DFT results

PBEsol predicts that Sr₄Li₃AgTe₄F₄ (No. 121) (-2% [110] uniaxial strain) has an electron effective mass of 0.30 m_e.

r2SCAN predicts that Pu₃Al (No. 99) ((001) in-plane biaxial strain of +3.6%) has a magnetic moment of 0.0 μB/atom.